| compound | symmetry | observed | theory | remark | highest Γ-point phonon frequency [cm-1] |
|---|---|---|---|---|---|
| Mo₃W₂Nb | C2/m, no. 12 | - | MACE-MPA-0 (machine-learned potential) | without LO-TO splitting | 252 |
| YNbO4 | P21 | YNbO4 (M fergusonite (monoclinic), C2/c): highest zone-centre phonon 815 cm⁻¹ (powder, Raman-active modes only, Raman spectroscopy) | PBEsol | without LO-TO splitting | 756 |
| In5P2As3 | R3m | - | PET-MAD-S 1.6 (machine-learned potential) | without LO-TO splitting | 323 |
| BiSnCu₂ | P-6m2, no. 187 | - | optB88-vdW | without LO-TO splitting | 202 |
| Sn₂HfSe₆ | C2/m, no. 12 | - | MACE-MPA-0+D3(BJ) (machine-learned potential) | without LO-TO splitting | 206 |
| GaRu₂P | P2₁, no. 4 | - | PET-MAD-S 1.6+D3(BJ) (machine-learned potential) | without LO-TO splitting | 454 |
| Ge₃Si₂C | Imm2, no. 44 | - | LDA | without LO-TO splitting | 785 |
| Zn4S2SeTe | Cm | - | Stillinger-Weber (force field) | without LO-TO splitting | 439 |
| NbTaMgO₆ | P-42₁m, no. 113 | - | MACE-MPA-0 (machine-learned potential) | without LO-TO splitting | 855 |
| Ni2SiGe | Pmc21 | - | MACE-MPA-0 (machine-learned potential) | without LO-TO splitting | 342 |
| MoZrN₂ | P-6m2, no. 187 | - | PET-OMat-S (machine-learned potential) | without LO-TO splitting | 562 |
| B₂NP | R3m, no. 160 | - | PET-OMat-S (machine-learned potential) | without LO-TO splitting | 984 |